First-principles data

C1 O1 S2 Y4 (space group P2/m) was studied in r2SCAN, where its plasma frequency equals 3.91 eV, its root-mean-square Fermi velocity equals 5.84 ×10⁵ m/s, its bulk resistivity × electron mean free path equals 19.9 ×10⁻¹⁶ Ω m², its minimum plasma energy ħω_p equals 3.69 eV, its maximum Drude plasma frequency equals 4.18 eV and its resistivity × MFP along the best axis equals 17.8 ×10⁻¹⁶ Ω m².
Co4 Fe1 Ir1 (space group P4/mmm) was studied in r2SCAN, where its plasma frequency equals 6.23 eV, its root-mean-square Fermi velocity equals 5.15 ×10⁵ m/s, its bulk resistivity × electron mean free path equals 8.09 ×10⁻¹⁶ Ω m², its minimum plasma energy ħω_p equals 5.93 eV, its maximum Drude plasma frequency equals 6.38 eV and its resistivity × MFP along the best axis equals 6.86 ×10⁻¹⁶ Ω m².
Within r2SCAN+rVV10, Ca4 N1 Sb2 (space group I4/mmm) is found to have a plasma frequency of 2.47 eV, a root-mean-square Fermi velocity of 3.87 ×10⁵ m/s, a bulk resistivity × electron mean free path of 32.7 ×10⁻¹⁶ Ω m², a minimum plasma energy ħω_p of 2.06 eV, a maximum Drude plasma frequency of 2.66 eV and a resistivity × MFP along the best axis of 28.6 ×10⁻¹⁶ Ω m².
Cu4 Sc1 Sn1 (space group F4̄3m) was studied in r2SCAN, where its plasma frequency equals 4.08 eV, its root-mean-square Fermi velocity equals 3.81 ×10⁵ m/s and its bulk resistivity × electron mean free path equals 12.3 ×10⁻¹⁶ Ω m².
Cu5 V1 Zn4 (space group P4/mmm) was studied in r2SCAN, where its plasma frequency equals 6.06 eV, its root-mean-square Fermi velocity equals 8.15 ×10⁵ m/s, its bulk resistivity × electron mean free path equals 11.7 ×10⁻¹⁶ Ω m², its minimum plasma energy ħω_p equals 3.62 eV, its maximum Drude plasma frequency equals 6.96 eV and its resistivity × MFP along the best axis equals 8.97 ×10⁻¹⁶ Ω m².
Li1 O8 Pb1 Ru2 (space group C2/m) was studied in r2SCAN, where its plasma frequency equals 0.89 eV, its root-mean-square Fermi velocity equals 1.61 ×10⁵ m/s, its bulk resistivity × electron mean free path equals 108 ×10⁻¹⁶ Ω m², its minimum plasma energy ħω_p equals 0.69 eV, its maximum Drude plasma frequency equals 0.99 eV and its resistivity × MFP along the best axis equals 89.7 ×10⁻¹⁶ Ω m².
Within r2SCAN, Sr2YS3 (space group P-3m1) is found to have a plasma frequency of 3.23 eV, a root-mean-square Fermi velocity of 6.50 ×10⁵ m/s, a bulk resistivity × electron mean free path of 31.2 ×10⁻¹⁶ Ω m², a minimum plasma energy ħω_p of 1.53 eV, a maximum Drude plasma frequency of 3.81 eV and a resistivity × MFP along the best axis of 22.5 ×10⁻¹⁶ Ω m².
Within r2SCAN, Cu4 S1 Se2 Te1 (space group I4̄) is found to have a plasma frequency of 4.01 eV, a root-mean-square Fermi velocity of 4.23 ×10⁵ m/s, a bulk resistivity × electron mean free path of 14.7 ×10⁻¹⁶ Ω m², a minimum plasma energy ħω_p of 3.95 eV, a maximum Drude plasma frequency of 4.03 eV and a resistivity × MFP along the best axis of 14.4 ×10⁻¹⁶ Ω m².